First-principles data

H interstitial in an amorphous In-Sc mixed oxide (In:Sc = 5:1 by moles of metal), averaged across sites by HSE06 (remark: a learned potential made the glass; not checked against measurements; some of its traps are shallow in r2SCAN, and may ionise in a larger cell) → energy change from the hydride to a hydroxyl with two neighboring trapped electrons at charge -1 -0.40 eV
interstitial H in amorphous In-Sn-Zn oxide (In:Sn:Zn = 3:1:2), mean over sites by HISS (remark: a learned potential made the glass; not checked against measurements; some of its traps are shallow in r2SCAN, and may ionise in a larger cell) → energy change from the hydride to a hydroxyl with two neighboring trapped electrons at charge -1 -0.52 eV